compound  space group  functional  result
Ba4BiGaSb2O12  P4/m  r²SCAN+rVV10  average energy of the polar LO modes 57 meV; ε_static (polaron model input) 27.5
rutile GeO2  P4_2/mnm  r²SCAN  average energy of the polar LO modes 87 meV; high-frequency dielectric constant ε_∞ used in the polaron model 4.01; ε_static (polaron model input) 12.9
BiSnSbO6  P312  r²SCAN  average energy of the polar LO modes 54 meV; high-frequency dielectric constant ε_∞ used in the polaron model 4.68; ε_static (polaron model input) 23.7